Computed values

MoRh2Co [I4/mmm]; PET-OMat-S (machine-learned potential); E_form: -0.13 eV/atom
Ti5Al [Cmmm]; r²SCAN+D3(BJ); E_form: -0.17 eV/atom
Ti3VN4 [Pm-3m]; SCAN; E_form: -1.82 eV/atom
HfTaNb2Ni4Si8 [I4mm]; r²SCAN (remark: doubtful: it includes the strain energy of another functional's geometry); E_form: -0.57 eV/atom
CuGaTe2 (copper gallium ditelluride) [P3m1]; LDA (remark: doubtful: it includes the strain energy of another functional's geometry); E_form: -0.15 eV/atom [observed: CuGaTe2 (I-42d): formation enthalpy -168.2 kJ/mol]
Ta3AsP2 [P-6m2]; mBEEF (remark: doubtful: it includes the strain energy of another functional's geometry); E_form: -0.76 eV/atom
ScZr5Ru4 [P4/mmm]; r²SCAN+rVV10; E_form: -0.53 eV/atom
CuAg6Pd5Sn4 [Fmm2]; PBEsol; E_form: -0.24 eV/atom